Computed values

crystal, space group, theory, mean Bader charge (Mn) [e], mean Bader charge (In) [e], mean Bader charge (I) [e], mean Bader charge (Br) [e]
MnInIBr4, C2/m, r2SCAN+U+rVV10, 1.25, 1.45, -0.53, -0.54